With ωB97M-V/SMD//B3LYP-D4, we obtain for the first transition state in the aqueous cleavage of the Si-B bond of SiH2(OH)-BH3⁻ (a cluster model of boron-doped silicon) by F⁻ (3 further explicit waters, etchant at 1 mol/L, direct path with no adduct; at this point: H transfer) (remark: continuum solvation is poor at so high a charge) a Si-B Wiberg bond order (bond to the leaving group) of 0.91, a q_IAO(central Si) of 1.00 e and a leaving-boron IAO charge of -0.63 e.
With ωB97M-V/SMD//B3LYP-D4, we obtain for the first intermediate in the aqueous cleavage of the Si-B bond of Si(OH)3-BH3⁻ (a cluster model of boron-doped silicon) by water (3 further explicit waters, in pure water, direct path with no adduct; at this point: with the bond whole) a Si-B Wiberg bond order (bond to the leaving group) of 0.36, a q_IAO(central Si) of 1.85 e and a leaving-boron IAO charge of -0.38 e.
With ωB97M-V/SMD//B3LYP-D4, we obtain for the intermediate in the aqueous cleavage of the Si-B bond of SiH2(OH)-BH3⁻ (a cluster model of boron-doped silicon) by OH⁻ (3 further explicit waters, etchant at 1 mol/L, direct path with no adduct; at this point: with the bond whole) (remark: continuum solvation is poor at so high a charge) a Si-B Wiberg bond order (bond to the leaving group) of 0.24, a q_IAO(central Si) of 1.24 e and a leaving-boron IAO charge of -0.37 e.
With ωB97M-V/SMD//B3LYP-D4, we obtain for the second transition state in the aqueous cleavage of the Si-B bond of Si(OH)3-BH3⁻ (a cluster model of boron-doped silicon) by OH⁻ (3 further explicit waters, etchant at 1 mol/L, dissociative path; at this point: Si-O forms) (remark: continuum solvation is poor at so high a charge) a Si-B Wiberg bond order (bond to the leaving group) of 0.10, a q_IAO(central Si) of 1.79 e, a leaving-boron IAO charge of -0.43 e and a WBI(Si–O, forming) of 0.15.
With ωB97M-V/SMD//B3LYP-D4, we obtain for the second transition state in the aqueous cleavage of the Si-B bond of Si(OH)3-BH3⁻ (a cluster model of boron-doped silicon) by water (3 further explicit waters, in pure water, direct path with no adduct; at this point: 2 H transfers) a Si-B Wiberg bond order (bond to the leaving group) of 0.34, a q_IAO(central Si) of 1.85 e and a leaving-boron IAO charge of -0.38 e.